Simulation summary

compound; symmetry; method; G_H [GPa]; E_VRH [GPa]; Poisson's ratio (Hill); aggregate compressional wave velocity V_P [km s⁻¹]; isotropic aggregate V_S [km s⁻¹]; Debye temperature from elastic wave velocities [K]
GaLaNi4; Cmmm, No. 65; PET-OMat-S (machine-learned potential); 53.66; 141.1; 0.314; 4.896; 2.548; 345.4